First-principles data

| Compound | System | Theory | Remark | Result |
|---|---|---|---|---|
| bond scission of adsorbed CHC(O)CC(O)O that gives CC(O)CC(O)O* and H* on iridium (100) | - | harmonic transition-state theory on RPBE//rev-vdW-DF2 | - | log10 of the forward rate constant in s⁻¹ (200 °C) 3.9; log10 of the forward rate constant in s⁻¹ (300 °C) 5.6; log10 of the forward rate constant in s⁻¹ (400 °C) 6.7; log10 of the backward rate constant in s⁻¹ (300 °C, per site at unit coverages) 6.6 |
| surface reaction between NiCl2* and BH2* giving NiCl* and BH2Cl* on nickel (111) | - | harmonic transition-state theory on rev-vdW-DF2 | this method missed its lab check on barriers; only an estimate, as no saddle converged | log10 of the forward rate constant in s⁻¹ (200 °C, per site at unit coverages) 6.7; log10 of the forward rate constant in s⁻¹ (300 °C, per site at unit coverages) 7.6; log10 of the forward rate constant in s⁻¹ (400 °C, per site at unit coverages) 8.3; log10 of the backward rate constant in s⁻¹ (300 °C, per site at unit coverages) 12.6 |
| splitting of SiICH3* into CH3* and SiI* on the silicon-terminated (021) face of ZrSi2 (c the shortest axis, b the longest) | - | harmonic transition-state theory on rev-vdW-DF2 | this method missed its lab check on barriers | log10 of the forward rate constant in s⁻¹ (200 °C) -1.7; log10 of the forward rate constant in s⁻¹ (300 °C) 0.8; log10 of the forward rate constant in s⁻¹ (400 °C) 2.5; log10 of the backward rate constant in s⁻¹ (300 °C, per site at unit coverages) -4.1 |
| reaction Ni(CH2CHCH2)2* → Ni(CH2CHCH2)* + CH2CHCH2* on Ni-terminated δ-Ni2Si(100) (axes b < a < c) precovered with 7.6 H per nm² | 1.05 nm² surface supercell | harmonic transition-state theory on RPBE//rev-vdW-DF2 | may be too fast, as any rise to the separated fragments isn't counted | log10 of the forward rate constant in s⁻¹ (200 °C) 12.4; log10 of the forward rate constant in s⁻¹ (300 °C) 12.5; log10 of the forward rate constant in s⁻¹ (400 °C) 12.5; log10 of the reaction probability per collision from the gas (300 °C, if the layer doesn't block it) -0.4 |
| the reaction Mo(PhEt)* → Mo* + PhEt* on Mo(110) | PhEt: ethylbenzene | harmonic transition-state theory on optB88-vdW//rev-vdW-DF2 | the same calculation in rev-vdW-DF2 missed its lab check on barriers; an adsorbate's ring lies on the surface, and has nearly left its metal | log10 of the forward rate constant in s⁻¹ (200 °C) 8.8; log10 of the forward rate constant in s⁻¹ (300 °C) 9.6; log10 of the forward rate constant in s⁻¹ (400 °C) 10.1 |
| reaction Hf(N(CH3)2)3(Cp)* → Hf(N(CH3)2)3* + (Cp)* on Si-terminated HfSi(210) (axes b < c < a) | - | harmonic transition-state theory on r2SCAN+rVV10//rev-vdW-DF2 | the same calculation in rev-vdW-DF2 missed its lab check on barriers; DFT didn't follow the whole path | log10 of the forward rate constant in s⁻¹ (200 °C) 7.8; log10 of the forward rate constant in s⁻¹ (300 °C) 8.7; log10 of the forward rate constant in s⁻¹ (400 °C) 9.3; log10 of the backward rate constant in s⁻¹ (300 °C, per site at unit coverages) -5.0; log10 of the reaction probability per collision from the gas (300 °C) 0.0 |
| the reaction PFO* → PO* + F* on Rh(100) | - | harmonic transition-state theory on r2SCAN+rVV10//rev-vdW-DF2 | the same calculation in rev-vdW-DF2 missed its lab check on barriers | log10 of the forward rate constant in s⁻¹ (200 °C) 1.3; log10 of the forward rate constant in s⁻¹ (300 °C) 3.4; log10 of the forward rate constant in s⁻¹ (400 °C) 4.9; log10 of the backward rate constant in s⁻¹ (300 °C, per site at unit coverages) 2.7 |
| the reaction RuCl4* → RuCl3* + Cl* on Al-terminated RuAl(100) precovered with 16.7 H per nm² | 1.07 nm² cell | harmonic transition-state theory on optB88-vdW//rev-vdW-DF2 | the same calculation in rev-vdW-DF2 missed its lab check on clean surfaces' barriers; the layer rearranges into a higher form than its reference, and a lower one may exist; it may split as it lands; may be too fast, as any rise to the separated fragments isn't counted | log10 of the forward rate constant in s⁻¹ (200 °C) 5.7; log10 of the forward rate constant in s⁻¹ (300 °C) 7.0; log10 of the forward rate constant in s⁻¹ (400 °C) 7.9 |
| Si2Cl6* → SiCl2SiCl3* + Cl* on F-precovered, Si-terminated TaSi2(10-12) (15.7 F/nm²) | 1.53 nm² surface supercell | harmonic transition-state theory on RPBE//rev-vdW-DF2 | the surface itself rearranges; the layer rearranges into a lower form than its reference; the layer has a lower arrangement that the search missed; the barrier may be far too high, as the path may not begin at the reactant's lowest pose; counts from the reactant's rearranged layer; the top may be too high, as its layer is in a higher form than the reactant's; the search may have missed a lower arrangement of the layer; may include a further rebuilding of the surface; no saddle was found on the path; may be too fast, as any rise to the separated fragments isn't counted; the reactant is unbound in this method, so this means little | log10 of the forward rate constant in s⁻¹ (200 °C) -15.0; log10 of the forward rate constant in s⁻¹ (300 °C) -9.9; log10 of the forward rate constant in s⁻¹ (400 °C) -6.4 |
| reaction SiN(C(CH3)(NCH(CH3)2))(CH(CH3)2)* → iPr-amd* + Si* on Co/Si-terminated CoSi2(110) | iPr-amd: N,N'-diisopropylacetamidinate | harmonic transition-state theory on r2SCAN+rVV10//rev-vdW-DF2 | the same calculation in rev-vdW-DF2 missed its lab check on barriers | log10 of the forward rate constant in s⁻¹ (200 °C) 1.5; log10 of the forward rate constant in s⁻¹ (300 °C) 3.5; log10 of the forward rate constant in s⁻¹ (400 °C) 4.9; log10 of the backward rate constant in s⁻¹ (300 °C, per site at unit coverages) 6.2 |
| the reaction Mo(NH3)P(PF3)2* → Mo(NH3)P(PF3)* + PF3* on Mo/N-terminated β-Mo2N(001) | - | harmonic transition-state theory on rev-vdW-DF2 | this method missed its lab check on barriers; only an estimate, as no saddle converged | log10 of the forward rate constant in s⁻¹ (200 °C) 1.6; log10 of the forward rate constant in s⁻¹ (300 °C) 3.7; log10 of the forward rate constant in s⁻¹ (400 °C) 5.1; log10 of the backward rate constant in s⁻¹ (300 °C, per site at unit coverages) 4.6 |
| reaction Al(CH3CH(CH2)CH3)(Cp)* → Al(Cp)* + CH3CH(CH2)CH3* on Al/Cu-terminated θ-CuAl2(101) | - | harmonic transition-state theory on RPBE//rev-vdW-DF2 | - | log10 of the forward rate constant in s⁻¹ (200 °C) 6.6; log10 of the forward rate constant in s⁻¹ (300 °C) 7.6; log10 of the forward rate constant in s⁻¹ (400 °C) 8.4; log10 of the backward rate constant in s⁻¹ (300 °C, per site at unit coverages) 2.4 |